Within B3LYP-D4/C-PCM with no outer waters, [Mn(C10H12N2O8)(H2O)]2− in water (pentagonal bipyramidal, sextet, ligand bound by 2 amine N and 4 carboxyl O; ligand, in any protonation state: ethylenediaminetetraacetate) is found to have a smallest bond length r(Mn–O) to a ligand carboxyl group of 2.157 Å, a Mn–O(ligand carboxyl) bond length (max.) of 2.291 Å, a minimum bond length between Mn and the ligand's amino N of 2.420 Å, a longest Mn–N_amine bond length of 2.428 Å and a d(Mn–OH2) of 2.361 Å.
substitutional defect Re_In in an unsupported InSe sheet one monolayer thick was studied in r²SCAN+rVV10 (remark: a lower bound, as the guest's own compounds aren't counted; not checked against measurements), where its zero-charge defect formation energy, indium-rich growth conditions, bulk hcp Re as reference phase equals 4.21 eV and its zero-charge defect formation energy, selenium-rich growth conditions, bulk hcp Re as reference phase equals 3.01 eV.
The O_C–Ge_Si complex in 4H-carborundum (4H polytype, charge +1, spin 1/2, on the hexagonal site of C and the quasi-cubic site of Si, about Cs symmetry, nucleus: Si with 4 C at 1.86 to 1.89 Å, 2.96 Å from the atom with the most spin) was studied in HSE06 hybrid DFT (remark: the isotropic part lacks core polarization), where its weakest principal silicon-29 hyperfine coupling equals -15.3 MHz, its ²⁹Si principal hyperfine coupling constant (intermediate in magnitude) equals -16.3 MHz and its ²⁹Si HF tensor principal value Aii (largest in magnitude) equals -21.0 MHz.
Cl solute at the Σ13 (510)/[001] symmetrical tilt grain boundary of bcc Mo (1 solute atom per 0.76 nm²) was studied in RPBE (remark: only its sign in r2SCAN was checked against measurements), where its Rice-Wang change in cleavage work per impurity atom (negative when embrittling), impurity left in place on cleavage equals -3.84 eV.
The reaction Si-O + H2 → Si-H + H-O of one molecule with one Si-O bond in a-Al2SiO5 (one site chosen for a low-lying TS, bond length 1.57 Å, attacked Si neighbors: 4 O, leaving O neighbors: 1 Si + 1 Al, Si–O–Al angle: 147°) was studied in transition-state theory on r²SCAN+rVV10 (remark: not checked against measurements; a learned potential made the glass; other bonds change too; may be several orders of magnitude too high; the search is unsure in glasses with a metal; the highest of 2 saddles; rough, as the saddle's unstable mode wasn't resolved; the attacked bond doesn't fully break; no tunnelling or back reaction), where its log10(k/s⁻¹) at 25 °C, with the molecule already next to the bond equals -10.6 and its log10 per-bond rate (s⁻¹, equilibrated with 1 bar of gas, 25 °C) equals -19.1.
Within r²SCAN+rVV10, a near-interface Si dangling bond with three N back-bonds at Si3N4 on both polar faces of Al0.25Ga0.75N (1.0 Å into the amorphous Si3N4 from interface 2, the N face, (000-1), of Al0.25Ga0.75N against Si3N4, total charge 0, reaction: Si• + HCl → Si-Cl + H) (remark: one path at one site in one model; not checked against measurements) is found to have a reaction energy referenced to isolated reactants, with the products fully separated of 0.49 eV.
Within optB88-vdW//rev-vdW-DF2, CH3OH(ads) on CH2CHCH2-precovered Rh(211) with a CH2CHCH2 areal density of 2.8 × 10^14 cm⁻² (cell cross-section 1.07 nm^2) (remark: the same calculation in rev-vdW-DF2 missed its lab check on clean surfaces) is found to have an energy of adsorption (negative = exothermic) of -0.69 eV and a coverage-induced change in adsorption energy from the clean surface (positive if weaker) of 0.16 eV.
Within PBEsol on HSE06 geometries, the Tc_C defect in diamond (carbon) (charge 0, spin 1/2, about D2d symmetry, nucleus: Tc with 12 C at 1.83 to 2.59 Å, part of the defect and with the most spin) is found to have a net unpaired spin inside the atomic Voronoi polyhedron of 0.724 electrons.
Within HSE06 hybrid DFT, a gallium vacancy near the interface of Al2O3 with the As-terminated (001) surface of In0.5Ga0.5As (8.4 Å deep in In0.5Ga0.5As at the lower interface 2, As-terminated In0.5Ga0.5As(001)/Al2O3, 4 As neighbours) (remark: one site in one model; one charge is only metastable; the defect moves or rebonds away from this site; not converged with the cell's size; this method missed its lab check; includes rebonding) is found to have a trap energy ET − Ev in In0.5Ga0.5As band-edge reference, vertical transition 0 → +1 of 0.30 eV, a reorganization energy in the final charge state, q = 0 → +1 of 0.71 eV and a ΔQ (+1/0) of 36.7 amu^½ Å.
a polar Pca2_1 HfO2(111) slab between the (0001) faces of two ruthenium electrodes shorted together (6 cation planes thick, hcp Ru strained to fit the film, abrupt single-domain model, polarization counted from cubic fluorite, with 1/2 O removed and 1/2 N added for each outermost cation at its top interface, at the top electrode) was studied in PBEsol on r²SCAN+rVV10 geometries (remark: the same calculation in r2SCAN+rVV10 missed its lab check; includes any change in the interface's bonding), where its n-type Schottky barrier for P away from the electrode relative to P toward it equals 0.10 eV.
The reaction O-H* + Cu(acac)2 → O-Cu(acac)* + Hacac (first ligand exchange) on hydroxylated monoclinic HfO2(-111) with 2.3 terminal and 2.3 bridging OH/nm² (periodic surface cell, 1.31 nm²) was studied in r²SCAN+rVV10 (remark: this method missed its lab check on barriers; a higher saddle may lie on the way; a lower path may exist; crowded by its periodic images), where its activation barrier from the adsorbed state equals 1.21 eV, its apparent activation energy (TS relative to the separated reactants) equals -1.25 eV and its energy barrier of the reverse surface reaction, from adsorbed products equals 0.12 eV.
Within HSE06 hybrid DFT, Os on Al's site in alpha-Al2O3 (R-3c) (charge +3, spin 1, about C1 symmetry, nucleus: Al with 6 O at 1.79 to 2.10 Å, 2.92 Å from the atom with the most spin) (remark: the isotropic part lacks core polarization) is found to have an a_iso(²⁷Al) of 7.99 MHz and an axial part b of the aluminum-27 hyperfine interaction (A∥ = A_iso + 2b) of 1.19 MHz.
an additional Cl atom in a-Ta75Si25 (one periodic cell, energetically preferred site, d(Ta) = 2.39, 2.44, 2.51, 2.51, 2.60, 2.80 Å) was studied in r2SCAN meta-GGA (remark: a most stable site has a host atom moved to another place, and a lower one may have been missed; a learned potential made the glass), where its lowest of the three Cl vibrational frequencies with host atoms fixed equals 219 1/cm, its rigid-host ν_vib(Cl) for the middle of the three modes equals 240 1/cm and its frequency of the highest of three localized Cl vibrations with the host held fixed equals 342 1/cm.
The etch step *Al + *NH2 + HCl(g) → *Al-Cl + NH3(g) (HCl turning NH2 into NH3; once the site has reacted with 1 HCl) on (NH2 + H)/AlN(10-10) (1 NH2 per top Al site, 1 H per top N site) (supercell cross-section 0.93 nm²) was studied in r²SCAN+rVV10, where its ZPE correction to the reactant adsorption energy equals 0.03 eV.
Within HISS, the Os_In defect in c-diindium trioxide (In site, CN = 6 (O), d_avg = 2.18 Å, M = 3 μB (q = +2), 2 μB (q = +1)) (remark: the host also self-traps holes; such barriers missed their lab check, and real ones can be far lower) is found to have a classical h⁺ capture barrier (CCD curve crossing, q_initial = +1) of 0.80 eV and a Marcus barrier height for hole trapping at the defect with charge +1 of 0.77 eV.
a single chlorine adatom on a bare InAs(110) surface was studied in r²SCAN+rVV10, where its shortest adatom–In bond length at the global-minimum site equals 2.40 Å, its zad − z_top(clean) at the lowest-energy site equals 1.37 Å, its QTAIM (Bader) charge at the minimum-energy site equals -0.65 e and its unsigned Hirshfeld spin moment of the adatom in its ground-state adsorption site equals 0.02 μ_B.
The reaction Se-Se + H2 → Se-H + H-Se of one molecule with one Se-Se bond in a-As2Se3 (typical homopolar bond of 2.36 Å, target Se with 1 Se and 1 As neighbours, departing Se with 1 Se and 1 As neighbours, making 108° with the bond) was studied in rev-vdW-DF2 on r²SCAN+rVV10 geometries (remark: barely checked against measurements; a learned potential made the glass; other bonds change too; probably about 0.2 eV too low, to judge by coupled cluster on molecules), where its energy of the transition state with respect to the separated reactants (free molecule and glass) equals 1.33 eV and its energy barrier relative to the most stable pre-reaction complex at the bond equals 0.75 eV.
Within PBE0-D3(BJ)/SMD//B3LYP-D4, the aqueous cleavage of the Ge-Ge bond of Ge(GeH3)(OH)2-GeH3 (a cluster model of germanium) by HF2⁻ (6 further explicit waters, etchant at 1 mol/L, associative path) (remark: this method missed its lab check) is found to have a G(reactant complex) − G(separated reactants) at 25 °C of 11.1 kJ/mol, a relative Gibbs free energy of TS1 (Ge-F bond forming and 2 H transfers, 25 °C, separated reactants set to zero) of 60.1 kJ/mol, a free energy of intermediate 1 (adduct) at 25 °C with respect to the separated reactants of 41.7 kJ/mol, a ΔG(TS2, Ge–Ge cleavage) vs. separated reactants at 25 °C of 117.2 kJ/mol, a relative Gibbs energy ΔG of INT2 (bond cleaved, incoming group bound to the central atom, 25 °C, separated reactants as zero) of 107.4 kJ/mol and a G_rel of the product complex (25 °C, reference: infinitely separated reactants) of 21.7 kJ/mol.
Within harmonic transition-state theory on rev-vdW-DF2, the dissociation of adsorbed Si3H8 into adsorbed SiH3SiH2SiH2 and H on the Si-terminated C54-TiSi2(111) surface precovered with 3.7 N(CH3)2/nm² (cell cross-section 1.36 nm^2) (remark: this method missed its lab check on clean surfaces' barriers; the surface itself rearranges; the layer rearranges into a higher form than its reference, and a lower one may exist; any barrier to entering the layer is left out) is found to have a log10 of the probability of reaction per impinging gas molecule at 300 °C, provided the layer does not block it of -9.4.
Within DD-RSH-CAM, the Pt_Zr defect in hafnium zirconate (No. 4) (alloy with ordered site occupancies) (remark: the carriers may be the host's own; a charge may not be stable; a further charge may be stable) is found to have a maximum stable charge state, q_max of 3 e.
Within GGA-PBEsol, Mn on Nb's site at the 1/2⟨111⟩ 71° mixed dislocation in Nb (Im-3m) (Burgers vector 1/2⟨111⟩, line along ⟨111⟩, glide plane (110), one defect per 8.5 Å of line) is found to have a shortest interatomic distance to Mn in the bulk crystal of 2.74 Å and a net charge on the manganese atom from Löwdin population analysis, in the bulk of 0.33 e.
Within ωB97M-V//ωB97X-D3(BJ), the gas-phase ligand exchange GeH3CH3 + Al(CH3)3 → GeH2(CH3)2 + AlH(CH3)2 (remark: not checked against measurements) is found to have a Δ‡H at 298 K (singlet PES, referenced to separated reactants) of 103.9 kJ/mol.
Within one-shot HSE06 on r²SCAN+rVV10 orbitals and geometries, a free-standing (110) film of 6 cation layers cut from rutile (P42/mnm) TiO2 (2×1 cell, bare, doped with 1 Sr for Ti and 1 O vacancy per 38 Å² cell, dopants in the second cation layer) (remark: not checked against measurements; the k-mesh can miss a band edge) is found to have a depth of the valence band maximum below the vacuum level of the face near the dopants of 8.70 eV and an ionization energy I of the face farther from the dopants of 8.36 eV.
The etch step (*Si)2(*SiH)SnH + HCl(g) → (*Si)(*SiH)SnHCl + *SiH (HCl breaking the Sn-Si back bond; Sn in place of the reacting Si atom) on Si(100)-(2×1):H with one H per dimer atom (supercell cross-section 1.18 nm²) was studied in rev-vdW-DF2//r²SCAN+rVV10 (remark: not checked against measurements), where its energy of adsorption before reaction (negative = favourable) equals -0.19 eV and its E(product) − E(separated reactants) equals -0.11 eV.